Calculated properties

Formula	Method	Remark	Thermodynamic threshold (T = 0 K) [eV]
gas-phase dissociative ionization e⁻ + Al(EtCp) → Al + EtCp⁺ + 2 e⁻	PBE0-D3(BJ)//ωB97X-D3(BJ)	not checked against measurements; a ground state's spin is unsure	11.70
ZrF4⁻ + H2O⁺ ion-pair channel of gas-phase ZrF4(OH2) under electron impact	r2SCAN-D4//ωB97X-D3(BJ)	not checked against measurements	12.48
gas-phase ion-pair formation e⁻ + SbCl2(NMe2) → SbCl2⁻ + NMe2⁺ + e⁻	CCSD(T)//ωB97X-D3(BJ)	not checked against measurements; a ground state's spin is unsure; the ion is taken intact, though it has a lower isomer	9.53
OH⁻ + AlCl(OH) fragmentation channel in DEA to gaseous AlCl(OH)2	B2GP-PLYP-D3(BJ)//ωB97X-D3(BJ)	not checked against measurements	3.70
dissociative ionization of gaseous GeO by electron impact to form Ge⁺ + O + 2 e⁻	B2GP-PLYP-D3(BJ)//ωB97X-D3(BJ)	not checked against measurements	14.51
Mg(NCO)⁺ + NCO⁻ channel in the electron-impact ion-pair dissociation of gas-phase Mg(NCO)2	CCSD(T)//ωB97X-D3(BJ)	not checked against measurements	9.00
ionizing electron–Ni(CO)2(PF3) collision producing Ni(CO)(PF3) + CO⁺ + 2e in the gas phase	B2GP-PLYP-D3(BJ)//ωB97X-D3(BJ)	not checked against measurements	15.88
electron-attachment-induced cleavage of vapor-phase RuHCl3 into neutral RuCl3 and the atomic hydrogen anion	CCSD(T)//ωB97X-D3(BJ)	not checked against measurements; some of this molecule's thresholds have a large triples correction; a ground state's spin is unsure	1.66